Computed values

When a C atom (in C6H14N; bonded to H, N and 2 C; C-N 1.47 Å, C-C 1.53 to 1.54 Å) of the adsorbed product of the step SiH3* → SiH2* + H* (earlier: SiH3(NiPr2) dissociates at its bond to NiPr2) on bare anatase TiO2(101) (coverage 0.86 per nm²) is calculated with PBEsol ΔSCF on r²SCAN+rVV10 geometries (remark: its lab check passed, but had no case like this; the product may have lower forms), the core-level C 1s binding energy (from the vacuum level of the adsorbate-free surface, calibrated to one measured line) is 290.82 eV.
We ran BEEF-vdW on rev-vdW-DF2 geometries on an ordered monolayer of the phosphonic acid C7H9O3P (R-PO(OH)2 → RPO3H* + ½ H2, R = benzyl) on bare Ta(110) surface (3.72 molecules per nm², 2 per cell) (remark: this kind of calculation missed its lab check; such changes were mostly too negative) and found that its change in work function on coating is -2.15 eV.
When *AlBr2 → *AlBr + *Br over Mo(110) is calculated with optB88-vdW//rev-vdW-DF2 (remark: the same calculation in rev-vdW-DF2 missed its lab check; no saddle, as the path falls straight to the products; the top lies below the separated reactants or products), the energy of the proposed path's top above the adsorbed reactant is -0.03 eV.
When hydrolysis of the Si–O bond in SiF3-OTi(OH)3 (titanium silicate cluster model) by water in aqueous solution (3 further explicit waters, in pure water, associative path) is calculated with ωB97M-V/SMD//B3LYP-D4 (remark: this method missed its lab check; includes the metal's uptake of water; the metal may hold too few waters; forms with a further bridge, which can be much lower, were left out), the Gibbs energy of the reactant complex relative to the separated reactants (25 °C) is -5.1 kJ/mol, the Gibbs energy of the first transition state relative to the separated reactants (Si-O forms and H transfer, 25 °C) is 26.4 kJ/mol, the Gibbs energy of the first intermediate relative to the separated reactants (adduct, 25 °C) is -12.9 kJ/mol, the Gibbs energy of the second transition state relative to the separated reactants (H transfer, 25 °C) is 34.2 kJ/mol, the Gibbs energy of the second intermediate relative to the separated reactants (adduct, 25 °C) is 14.0 kJ/mol and the Gibbs energy of the product complex relative to the separated reactants (25 °C) is -5.4 kJ/mol.
We ran PBE0-D3(BJ)//ωB97X-D3(BJ) on the reactant complex of the gas-phase ligand exchange Ir(hfac)(CO)2 + BH3 → IrH(CO)2 + BH2OC(CF3)(CHC(CF3)(O)) (singlet; hfac: hexafluoroacetylacetonate) (remark: not checked against measurements) and found that its enthalpy at 298 K relative to the separated reactants is -54.7 kJ/mol.
We ran r²SCAN with HSE06 band edges on interstitial Cu in HfSiO4 in I41/amd (in the growth that favours it most, with chemical potentials relative to the elements of 0 eV for Cu) (remark: a lower state may be missing; an unsure finite-size correction; not checked against measurements) and found that its formation energy with Fermi level at valence band top (charge +3) is -2.49 eV.
We ran PBEsol ΔSCF on r²SCAN+rVV10 geometries on a Si atom (in Cl3Si; bonded to 3 Cl, and to C of the surface) of reacted SiCl4 (split into Cl3Si (on C) and Cl (on C)) on hydrogen-free diamond(100) (2×1) symmetric-dimer surface (coverage 0.99 per nm²) (remark: not checked against measurements; other products may be lower) and found that its core-level Si 2p3/2 binding-energy shift (relative to Si bonded to 4 Cl in gaseous SiCl4) is -1.75 eV.
We ran r²SCAN+rVV10 on tetragonal P42/nmc Hf0.5Zr0.5O2 with Sc and Mo substituting 12.5% and 6.25% of the cations, respectively (stress-free, one quasi-random Hf13Zr13Sc4Mo2O64 cell) and found that its volume per cation site is 33.21 Å³.
When an N vacancy with added F near the interface of Si3N4 on the polar faces of GaN (1.2 Å into the amorphous Si3N4 from interface 1, the Ga face, (0001), of GaN against Si3N4) is calculated with r²SCAN (remark: one site in one model; shallow levels aren't counted), the stable charge with the Fermi level at the VBM of GaN is 2 e and the stable charge with the Fermi level at the CBM of GaN is 0.00 e.
We ran LAK on r²SCAN geometries on a Zn atom (bonded to 4 O; 2.59 Å from the defect) at interstitial H (charge -1; as H on metal; nearest metals Zn at 1.7 Å, Ga at 1.7 Å, Zn at 2.6 Å, Ga at 3.2 Å and In at 3.3 Å) in amorphous In-Ga-Zn oxide (In:Ga:Zn = 1:1:2) (remark: such values missed their lab check; a learned potential made the glass; usually not the lowest form at this charge; includes a lasting rearrangement of the glass) and found that its quadrupole coupling C_Q of ⁶⁷Zn is 23.6 MHz.
We ran r²SCAN+rVV10//rev-vdW-DF2 on the reaction Al(EtCp)(CH3)2* → Al(EtCp)(CH3)* + CH3* on Al/Ru-terminated RuAl(110) (remark: this method puts whole depositions too far uphill; an adsorbate's ring lies on the surface, and has nearly left its metal; the slab's lower magnetic state isn't used) and found that its reaction energy (each species adsorbed separately) is -0.13 eV.
We ran r²SCAN on an O atom (bonded to 2 In and 1 Ga; 2.92 Å from the defect) at an O vacancy with one H 3.6 Å away (charge -1; as H on metal; the missing O was bonded to 3 In and 1 Ga; the metals nearest to the vacant site are Ga at 1.3 Å, In at 1.7 Å, In at 2.6 Å, In at 2.6 Å and In at 3.7 Å) in amorphous indium gallium oxide with an atomic In:Ga ratio of 3:1 (remark: not checked against measurements; a learned potential made the glass; metals trap two of the electrons, and in HSE06 such forms are almost never as stable as charge +1; without the cell's charged background, about 0.2 eV higher per unit of positive charge; with the core hole its sign may differ) and found that its initial-state O 1s binding-energy shift (relative to its element's mean in the defect-free film) is 0.28 eV and its initial-state O 1s binding-energy shift (relative to the same atom without the defect) is -0.04 eV.
We ran RPBE on an isolated Co adatom on Ru(0001) whose top layer contains Sb at a fraction of 1/4 (remark: not checked against measurements; the added element's arrangement is assumed) and found that its hopping diffusion barrier in the easiest direction is 0.620 eV and its barrier for exchange with a surface atom is 0.682 eV.
When interstitial H (charge -1; 2.2 Å into the amorphous Al2O3 from the interface; nearest its centre are H at 0.0 Å, Al at 1.7 Å and Al at 1.9 Å) in a stack of all-amorphous Al2O3-on-SiO2 stack is calculated with PBEsol on HSE06 geometries (remark: atoms' shifts narrowly missed their lab check; one small model of the interface; includes a wider rearrangement of the stack), the initial-state Al 2p binding-energy shift caused by the defect (one atom 3.2 Å from the defect's centre, the lower in value of 2 sorts there) is -0.67 eV and the initial-state Al 2p binding-energy shift caused by the defect (one atom 3.2 Å from the defect's centre, the higher in value of 2 sorts there) is -0.52 eV.
We ran LC-ωPBE-D3(BJ)/SMD//B3LYP-D4 on the aqueous reaction H2O2 + Ta(O)(OH)2(NHTa(O)(OH)2) → Ta(O)(OH)2(NH2) + Ta(O)(OH)2(OOH) (undissociated molecules at 1 mol/L in pure water, no explicit solvent) (remark: checked against only a few measurements) and found that its Gibbs energy of reaction at 25 °C is -28.5 kJ/mol.
We ran r²SCAN+rVV10 on a top Ga atom (originally bonded to 6 F) carrying 3 Me2amd (the surface has 3 F fewer; Me2amd = N,N'-dimethylacetamidinate) on sixfold-coordinated site on GaF3(01-12) (2.01 nm² cell) (remark: a state may be metastable) and found that its Bader charge of the Ga atom is 1.92 e, its total Bader charge of the ligands is -1.27 e, its outward displacement of the Ga atom is 1.80 Å, its length of the Ga atom's shortest bond to the surface is 1.97 Å and its number of the Ga atom's remaining bonds to the surface is 2.
We ran HSE06 (partly with r²SCAN force constants) + T-matrix and Boltzmann transport on a Zn interstitial defect in gallium(III) arsenide (GaAs) (charge +1, 1 unpaired electron, no free-carrier scattering) (remark: the same calculation in r2SCAN missed its lab check on dopants that give free carriers; the defect's scattering is probably a little low; leaves out scattering by the defect's spin or reorientation; from a small supercell, whose images affect the defect strongly) and found that its threshold defect concentration (lowering the lattice thermal conductivity at 300 K by 10%) is 1e+19 cm⁻³ and its threshold defect concentration (lowering the lattice thermal conductivity at 300 K by 50%) is 1.7e+20 cm⁻³.
When a Ga atom (bonded to 5 O; 3.21 Å from the defect) at an O vacancy holding one H (charge +1; as H on metal; the missing O was bonded to 3 Ga; nearest metals Ga at 1.8 Å, Ga at 2.1 Å, Ga at 2.4 Å, Ga at 3.2 Å and Ga at 3.5 Å) in amorphous Ga2O3 is calculated with r²SCAN (remark: such values missed their lab check; a learned potential made the glass), the quadrupole coupling C_Q of ⁷¹Ga is -15.2 MHz and the field-gradient asymmetry η is 0.89.
We ran RPBE on rescaled rev-vdW-DF2 geometries on H_Mo defect at a depth of 0.1 Å in Mo/Si-terminated tetragonal MoSi2(110) (H sits at the side of the vacancy, whose formation is included) (remark: the same calculation in rev-vdW-DF2 missed its lab check on pure metals) and found that its substitution energy (H taken from gaseous ½ H2, Mo returned to solid Mo) is 1.49 eV and its segregation energy (from the like site 4.6 Å deep, negative if this site is favored) is -2.77 eV.
We ran ωB97M-V/C-PCM//B3LYP-D4 on the aq. reaction producing CH3OH + SiF3(OH) from H2O + SiF3(CH2OH) (undissociated molecules at 1 mol/L in pure water, no explicit solvent) (remark: checked against only a few measurements) and found that its Gibbs energy of reaction at 25 °C is -116.5 kJ/mol.
We ran transition-state theory on PBEsol on a single Ru atom adsorbed at a close-packed step of V(110) (remark: the same calculation in r2SCAN+rVV10 missed its lab check on barriers) and found that its rate per path of hopping on the terrace (25 °C) is 5.1e+06 s⁻¹, its rate per path of hopping on the terrace (100 °C) is 6.6e+07 s⁻¹, its rate per path of hopping on the terrace (250 °C) is 1.2e+09 s⁻¹ and its rate per path of hopping on the terrace (400 °C) is 6.1e+09 s⁻¹.
We ran optB88-vdW on rev-vdW-DF2 geometries on an ordered monolayer of the phosphonic acid C18H39O3P (R-PO(OH)2 → RPO3H* + H*, R = octadecyl, H* on a surface anion) on bare tetragonal SrTiO3(001), TiO2-ended (3.3 molecules per nm², 1 per cell) (remark: this kind of calculation missed its lab check; such changes were mostly too negative) and found that its change in work function on coating (the step in the vacuum level, with no band bending) is -0.88 eV.
We ran r²SCAN on an O atom (bonded to 4 Zn; 2.90 Å from the defect) at an O vacancy holding one H (charge +1; as H on metal; the missing O was bonded to 1 Ga and 2 Zn; nearest metals Zn at 1.8 Å, Ga at 1.8 Å, Ga at 2.8 Å, Zn at 2.9 Å and Zn at 3.4 Å) in amorphous In-Ga-Zn oxide (In:Ga:Zn = 1:3:6) (remark: such values missed their lab check; a learned potential made the glass; the sign means little, as η is near 1) and found that its quadrupole coupling C_Q of ¹⁷O is -2.80 MHz and its field-gradient asymmetry η is 0.92.
We ran PBEsol ΔSCF on r²SCAN+rVV10 geometries on a surface Ga atom (bonded to 3 N, and to O of the adsorbate; level with the adsorbate-free surface's top heavy atom) beside intact adsorbed N2O on clean GaN(10-10) surface (coverage 1.01 per nm²) (remark: its lab check passed, but had no case like this; its calibration, in a metal, may not carry over) and found that its core-level Ga 2p3/2 binding energy (from the vacuum level of the adsorbate-free surface, calibrated to one measured line) is 1121.88 eV.